First-principles data

AgCd2AlSe4 [I-4], at 2 GPa | DFT (PBEsol) | cell volume per atom: 25.2 Å^3/atom
Hf-Ru-Co compound Hf3Ru2Co [P4/mmm] | PET-OMat-S (machine-learned potential) | lowest q = 0 optical phonon frequency ν_opt (minus sign if imaginary): 66.89 cm-1
ordered MgSe0.25Te0.75 [P-4m2] | DFT (PBEsol) | formation energy: -0.91 eV atom⁻¹
yttrium palladium arsenide YPdAs [F-43m] | TM | calculated Eg: 0.39 eV
CuGeBiTe [R3m] | r2SCAN meta-GGA | cell volume per atom: 28.6 Å^3/atom
Ba2CdSeO6 [Fm-3m] | mBEEF | cell volume per atom: 13.9 Å^3/atom
cesium sodium niobium oxide CsNaNb2O6 [Pm] | DFT-LDA (remark: doubtful: it includes the strain energy of another functional's geometry) | formation energy: -2.79 eV atom⁻¹
Sb4Se4I3Cl [Cm] | MACE-MPA-0+D3(BJ) (machine-learned potential) | K0: 18 GPa
Cd2Si2AsSb3 [C2] | DFT-LDA | formation energy: 0.05 eV atom⁻¹
Na2SrPbCl6 [R3] | DFT (PBEsol) | electron effective mass: 1.27 m_0
Ni-Pt-Zn compound NiPt2Zn [P4/mmm] | vdW-DF-C09 | formation energy: -0.32 eV atom⁻¹
Ti-Ta-Re-Mo compound TiTaRe2Mo4 [R-3m] | PET-MAD-S 1.6 (machine-learned potential) (remark: without LO-TO splitting) | highest optical phonon frequency at Γ: 263 cm-1
Sc3InBN5 [Imm2] | r²SCAN+SOC | directionally averaged hole effective mass (harmonic mean): 0.713 m_0
Ca2CuO3 [Immm], -2% uniaxial strain along [100] | HSE06 hybrid DFT | lowest q = 0 optical phonon frequency ν_opt (minus sign if imaginary): 160.9 cm-1
In2Ga2P3Bi [Cmm2] | DFT-LDA | Hill-averaged shear modulus GH: 32.64 GPa | Hill-averaged Young's modulus: 84.23 GPa | polycrystalline Poisson's ratio ν (Hill average): 0.290 | vL (polycrystal): 4.426 km/s | polycrystalline shear wave velocity: 2.405 km/s | Debye temperature ΘD from the average sound velocity: 274.4 K
Co2NiAl2 [R3m] | DFT (PBEsol) | net spin moment: 0.37 μB per atom
Zr2S2SeTe [P3m1], (0001) in-plane biaxial strain of +0.5% | r²SCAN+D3(BJ) | calculated Eg: 0.00 eV
6H-SiC, +3% biaxial strain parallel to (11-20), zero out-of-plane strain | r2SCAN meta-GGA | εs: 10.3 [measured: unstrained SiC (6H, P63mc): static permittivity = 9.66 (300 K)]
strontium platinum germanide SrPtGe3 [I4mm], constrained to the SrNiGe3 lattice | r2SCAN meta-GGA | nearest-neighbor distance averaged over all atoms: 2.596 Å | average of the 5 shortest interatomic distances from the Pt site: 2.449 Å
scandium oxide Sc4O [Pm-3m] | DFT (PBEsol) | cell volume per atom: 18.1 Å^3/atom
cesium cadmium gallium selenide CsCd2GaSe4 [I-42m] | DD-r²SCANH | calculated lowest direct bandgap: 1.372 eV
Na6OSe2 [P-3m1] | r²SCAN+D4 | εs: 13.5
gold arsenide Au2As [Fm-3m] | DFT (PBEsol) (remark: without LO-TO splitting) | highest optical phonon frequency at Γ: 119 cm-1
ordered In0.75Ga0.25P [P3m1] | DFT (PBEsol) | cell volume per atom: 24.1 Å^3/atom
V3C2Si [P63/mmc] | DFT (PBEsol) | cell volume per atom: 10.3 Å^3/atom
ordered Hf0.5Ti0.5Fe2 [F-43m] | DFT (PBEsol) (remark: doubtful) | lowest q = 0 optical phonon frequency ν_opt (minus sign if imaginary): 155.5 cm-1
La-Os-Pd compound La2OsPd [Amm2] | HISS | density of electronic states g(E) within roughly 0.2 eV on either side of the Fermi level: 0.313 states/eV per atom | ⟨vF⟩: 5.163 10⁵ m/s
Rb4HCl3 [Cmmm] | r2SCAN meta-GGA | formation energy: -1.73 eV atom⁻¹
vanadium chromium boride VCrB [Ima2] | PET-OMat-S (machine-learned potential) (remark: doubtful: the cell and its end members may not have kept one structure) | ΔE_mix vs. I4/mcm Cr2B and I4/mcm V2B: -15.01 meV/atom
titanium palladium germanide TiPdGe [P-62m] | HSE06 hybrid DFT | density of electronic states g(E) within roughly 0.2 eV on either side of the Fermi level: 0.218 states/eV per atom
V4Au2CN [P-3m1] | r²SCAN+SOC | density of electronic states g(E) within roughly 0.2 eV on either side of the Fermi level: 0.606 states/eV per atom
HfPdGeSi [Pmn21] | DFT (PBEsol) | Debye temperature ΘD from the average sound velocity: 252.6 K